Computed values

When one impact of a neutral 25 eV Ar atom on hydroxylated monoclinic HfO2(-111), with 2.3 terminal OH and 2.3 bridging OH per nm², after 3.1 exchanges per nm² of OH for Cl (incident along the normal, on a line that passes 0.33 Å from Hf 1.4 Å below the top and 1.66 Å from O 0.9 Å below the top, slab at 0 K, depths below the host's highest atom, negative above it) is calculated with r2SCAN molecular dynamics (remark: one trajectory, not a mean), the kinetic energy of the target slab 132.5 fs into the simulation is 5.87 eV and the kinetic energy of the target slab 254 fs into the simulation is 5.81 eV.
We ran LC-ωPBE-D3(BJ)/SMD//B3LYP-D4 with no outer waters and a literature proton hydration energy on H⁺ release from [Sc(C4H5O6)(H2O)6]²⁺ yielding [Sc(C4H4O6)(H2O)4]⁺ + 2 H2O in water (ligand, in any protonation state: L-tartrate) (remark: the same calculation in ωB97M-V/SMD missed its lab check; the method's mean absolute error on like measurements is 4.1 log units) and found that its pKa (25 °C) is -6.0.
We ran DFT-HSE06 on a silicon–vacancy defect pair (Si(La)–Va(O)) in hexagonal lanthanum sesquioxide (P-3m1, #164) (charge 0, spin 1/2, on the O site with 4 La at a mean 2.39 Å, about Cs symmetry, nucleus: O with 4 La at 2.33 to 2.43 Å, 2.43 Å from the atom with the most spin, mean of 2 alike) (remark: this charge is never the stable one) and found that its Fermi contact hyperfine coupling a_iso of ¹⁷O is -2.56 MHz, its ¹⁷O anisotropic HFCC A_aniso (A∥ = A_iso + 2A_aniso) is -3.65 MHz, its quadrupolar coupling constant χ of oxygen-17 is 0.94 MHz, its ηQ is 0.82, its spin density integrated over the atom's Voronoi cell is 0.077 electrons and its p-projected spin magnetization within the atom's PAW sphere is 0.013 electrons.
We ran RPBE on NaCl (Fm-3m) (in shear on (001) along [110], other stresses relaxed) (remark: not checked against measurements) and found that its critical engineering shear strain at the stress peak is 28 %.